First-principles data

With r2SCAN-D4//ωB97X-D3(BJ), we obtain for the pre-reaction complex of the gas-phase ligand exchange ScHCl₂ + SiH₄ → ScH₂Cl + SiH₃Cl (2S+1 = 1) (remark: not checked against measurements) an enthalpy relative to the separated reactants at 298 K of -38.9 kJ/mol.
With r2SCAN-D4//ωB97X-D3(BJ), we obtain for the product adduct in the gas-phase ligand-exchange reaction of MoO(CH₃)Cl₃ with Al(CH₃)₃ to give MoO(CH₃)₂Cl₂ and Al(CH₃)₂Cl (2S+1 = 1) (remark: not checked against measurements) an enthalpy relative to the separated reactants at 298 K of -109.6 kJ/mol.
With PBE0-D3(BJ)//ωB97X-D3(BJ), we obtain for the pre-reaction complex of the gas-phase ligand exchange ScH₂Cl + SiH₄ → ScH₃ + SiH₃Cl (2S+1 = 1) (remark: not checked against measurements) an enthalpy relative to the separated reactants at 298 K of -41.2 kJ/mol.
Calculations on the product complex of the gas-phase protolysis InCl2F + HCl → InCl3 + HF (singlet) with PW6B95-D3(BJ)//ωB97X-D3(BJ) (remark: not checked against measurements) yield an enthalpy relative to the separated reactants at 298 K of -91.6 kJ/mol.
Calculations on the reactant complex of the gas-phase protolysis InF3 + H2O2 → In(OOH)F2 + HF (singlet) with r2SCAN-D4//ωB97X-D3(BJ) (remark: not checked against measurements) yield an enthalpy relative to the separated reactants at 298 K of -100.0 kJ/mol.
With PBE0-D3(BJ)//ωB97X-D3(BJ), we obtain for the pre-reaction complex of the gas-phase oxidative addition Co(CO)₃ + CH₄ → CoH(CH₃)(CO)₃ (doublet spin state) (remark: not checked against measurements) an enthalpy relative to the separated reactants at 298 K of 2.3 kJ/mol.
Calculations on the product complex of the gas-phase ligand exchange Ni(tmeda)Cl2 + Al(C2H5)3 → Ni(tmeda)(C2H5)Cl + Al(C2H5)2Cl (triplet; tmeda: tetramethylethylenediamine) with PW6B95-D3(BJ)//ωB97X-D3(BJ) (remark: not checked against measurements) yield an enthalpy relative to the separated reactants at 298 K of -119.6 kJ/mol.
Calculations on the reactant complex of the gas-phase protolysis Nb((CH3)3CN)(N(CH3)2)3 + CH3CH(CH3)OH → Nb(CH3CH(CH3)O)((CH3)3CN)(N(CH3)2)2 + HN(CH3)2 (2S+1 = 1) with PBE0-D3(BJ)//ωB97X-D3(BJ) (remark: not checked against measurements) yield an enthalpy relative to the separated reactants at 298 K of -33.7 kJ/mol.
With PW6B95-D3(BJ)//ωB97X-D3(BJ), we obtain for the gas-phase adduct of MoI₄ with H₂O₂ preceding protonolysis to Mo(OOH)I₃ and HI (triplet state) (remark: not checked against measurements) an enthalpy relative to the separated reactants at 298 K of -43.0 kJ/mol.
With PBE0-D3(BJ)//ωB97X-D3(BJ), we obtain for an intermediate of the gas-phase silylation Cu(dmap)2 + SiHCl3 → Cu(SiCl3)(dmap) + Hdmap (doublet, whose only reacting bonds are the old Cu-O and the new H-O; Hdmap: 1-dimethylamino-2-propanol, dmap: 1-dimethylamino-2-propoxide) (remark: not checked against measurements) an enthalpy relative to the separated reactants at 298 K of 4.9 kJ/mol.
Calculations on the reactant complex of the gas-phase protolysis Al(N(CH3)2)3 + CH3SH → Al(N(CH3)2)2(CH3S) + HN(CH3)2 (singlet) with ωB97M-V//ωB97X-D3(BJ) (remark: not checked against measurements) yield an enthalpy relative to the separated reactants at 298 K of -43.5 kJ/mol.
Calculations on the pre-reaction complex of the gas-phase oxidative addition RuH₂(PF₃)₃ + CH₃CH₂I → RuH₂(C₂H₅)I(PF₃)₃ (2S+1 = 1) with r2SCAN-D4//ωB97X-D3(BJ) (remark: not checked against measurements) yield an enthalpy relative to the separated reactants at 298 K of -109.8 kJ/mol.
With PW6B95-D3(BJ)//ωB97X-D3(BJ), we obtain for the reactant complex of the gas-phase oxidative addition NbCp(CO)3 + SiH2Cl2 → Nb(SiH2Cl)CpCl(CO)3 (singlet) (remark: not checked against measurements) an enthalpy relative to the separated reactants at 298 K of -104.9 kJ/mol.
With ωB97M-V//ωB97X-D3(BJ), we obtain for the product complex of the gas-phase ligand exchange WO2Cl2 + In(CH3)3 → WO2(CH3)Cl + In(CH3)2Cl (singlet) (remark: not checked against measurements) an enthalpy relative to the separated reactants at 298 K of -127.5 kJ/mol.
Calculations on the gas-phase adduct of Al(C₂H₅)₃ with CH₃SH preceding protonolysis to Al(C₂H₅)₂(CH₃S) and C₂H₆ (2S+1 = 1) with PBE0-D3(BJ)//ωB97X-D3(BJ) (remark: not checked against measurements) yield an enthalpy relative to the separated reactants at 298 K of -65.1 kJ/mol.
With PBE0-D3(BJ)//ωB97X-D3(BJ), we obtain for the reactant complex of the gas-phase ligand exchange TaCp(CO)4 + Al(CH3)3 → Ta(CH3)(CO)4 + Al(CH3)2Cp (2S+1 = 1) (remark: not checked against measurements) an enthalpy relative to the separated reactants at 298 K of -33.5 kJ/mol.